Q: What does r2SCAN+rVV10 give for CaO$_{4}$Os in I4$_{1}$/a?
A: The volume is 12.7 Å³/atom.

Task: estimate the r²SCAN result for Si2Ge3C in Imm2 (-0.5% biaxial strain in the (001) plane).
Answer: volume 17.8 Å³/atom

Task: estimate the MACE-MPA-0 (machine-learned potential) result for MgIn2HfO6 in R3.
Answer: volume 12.4 Å³/atom

Task: estimate the OFR2 result for ordered InP$_{0.8}$Sb$_{0.2}$ in Imm2 (-2.4% equibiaxial strain in (100)).
Answer: volume 26.2 Å³/atom

Q: What does PET-OMAD-S (machine-learned potential) give for Sc6Ga2O in Fm-3m?
A: The volume is 18.0 Å³/atom.

Task: estimate the r²SCAN result for MgS$_{4}$W in P2/c.
Answer: volume 20.5 Å³/atom

Task: estimate the HSE result for ordered PbGe$_{0.5}$Sn$_{0.5}$ in R$\bar{3}$m.
Answer: volume 35.1 Å³/atom

Task: estimate the r²SCAN result for C$_{4}$Mo$_{2}$NbSi in P3m1.
Answer: volume 12.3 Å³/atom

Task: estimate the PBEsol+D3 result for AgBaBiSr in F$\bar{4}$3m (6 GPa).
Answer: volume 28.8 Å³/atom

Task: estimate the HSE result for IrKS$_{2}$ in P3m1.
Answer: volume 21.7 Å³/atom

Q: What does r²SCAN give for P$_{2}$ScY$_{2}$Zr in Immm (-0.8% equibiaxial strain in (001))?
A: The volume is 20.6 Å³/atom.

Q: What does PET-OMat-S (machine-learned potential) give for ordered ZnS$_{0.5}$Se$_{0.5}$ in C2?
A: The volume is 21.9 Å³/atom.

Task: estimate the LDA result for HfPbO4 in Cmmm.
Answer: volume 12.9 Å³/atom

Q: What does PBEsol+D3(BJ)+U give for As$_{2}$Ca$_{3}$PRbZn in Pmm2?
A: The volume is 27.5 Å³/atom.

Q: What does LAK give for Ag$_{2}$CuW in P4/mmm?
A: The volume is 16.3 Å³/atom.

Task: estimate the GGA-PBEsol result for EuInLaZn in Imm2.
Answer: volume 27.3 Å³/atom